Simulation summary

PtPb<sub>4</sub> [P4/nbm, no. 125], (100) surface, 10.0 Å film
functional: PBEsol
γ<sub>surf</sub>: 0.7 J m-2